First-principles data

| formula | symmetry | system | theory | E_form [eV] |
|---|---|---|---|---|
| tetragonal TaRuO4 | I41md | neutral vacancy on the O sublattice (V_O), O-rich | DFT (r2SCAN) | 4.79 |
| monoclinic Ta3HfN6 | P21/m | neutral vacancy on the N sublattice (V_N), N-rich | DFT (r2SCAN) | 1.65 |
| rhombohedral Cs2ZrB2O6 | R-3m | neutral vacancy on the O sublattice (V_O), O-rich | DFT (r2SCAN) | 6.74 |
| monoclinic tungstic oxide | P21/c | neutral vacancy on the O sublattice (V_O), O-rich | DFT (r2SCAN) | 3.77 |
| huntite-type neodymium gallium borate | - | neutral vacancy on the O sublattice (V_O), O-rich | hybrid DFT (HSE06) | 5.78 |
| orthorhombic cobalt(II) tellurite | Pnma | neutral vacancy on the O sublattice (V_O), O-rich | DFT (r2SCAN) | 3.19 |
| monoclinic NiZn2TeO6 | C2/c | neutral vacancy on the O sublattice (V_O), O-rich | r2SCAN+U | 2.67 |
| monoclinic CoSnP2O8 | P21/m | neutral vacancy on the O sublattice (V_O), O-rich | r2SCAN+U | 4.04 |
| monoclinic As2Te2S | P21/c | neutral vacancy on the S sublattice (V_S), S-rich | r2SCAN+rVV10 | 1.04 |
| AgMg2GaS4 | I-42m | neutral Mg vacancy, Mg-rich | DFT (r2SCAN) | 5.88 |
| cubic Sn4Rh4Sr3 | I-43m | neutral vacancy on the Sn sublattice (V_Sn), Sn-rich | DFT (r2SCAN) | 2.79 |
| orthorhombic InPdGd | Pnma | neutral vacancy on the Pd sublattice (V_Pd), Pd-rich | DFT (r2SCAN) | 2.09 |
| monoclinic ReFeCa2O6 | P21/c | neutral vacancy on the O sublattice (V_O), O-rich | DFT (r2SCAN) | 4.67 |
| orthorhombic Nb5Ra5O17 | Immm | neutral vacancy on the O sublattice (V_O), O-rich | DFT (r2SCAN) | 4.79 |
| Ag2HgGeTe4 | I-4 | neutral Ag vacancy, Ag-rich | r2SCAN+rVV10 | 0.14 |
| MgNi3O4 | Pm-3m | neutral O vacancy, O-rich | r2SCAN+U | 4.61 |
| cubic ordered In0.125Ga0.875N | F-43m | neutral vacancy on the N sublattice (V_N), N-rich | DFT (r2SCAN) | 2.34 |
| monoclinic Nb4TaC4 | Cm | neutral vacancy on the C sublattice (V_C), C-rich | DFT (r2SCAN) | 1.30 |
| double perovskite MoMnBa2O6 | - | neutral vacancy on the Mo sublattice (V_Mo), Mo-rich | r2SCAN+U | 5.93 |
| defect chalcopyrite zinc indium telluride | - | neutral vacancy on the Zn sublattice (V_Zn), Zn-rich | r2SCAN+rVV10 | 2.56 |
| SbSe2 | C2/m | neutral Sb vacancy, Sb-rich | r2SCAN+rVV10 | 1.80 |
| Zn3MoN4 | Pmn21 | neutral Zn vacancy, Zn-rich | DFT (r2SCAN) | 4.79 |
| cubic magnesium scandium sulfide | Fd-3m | neutral vacancy on the S sublattice (V_S), S-rich | r2SCAN+rVV10 | 4.71 |
| Zr3Zn3N | Fd-3m | neutral N vacancy, N-rich | DFT (r2SCAN) | 4.42 |